r2SCAN meta-GGA gives Y3SnS2 [Immm] a mean atoms-in-molecules (AIM) basin volume for Y of 16.2 Å^3, a mean atoms-in-molecules (AIM) basin volume for Sn of 39.0 Å^3 and a mean atoms-in-molecules (AIM) basin volume for S of 29.2 Å^3.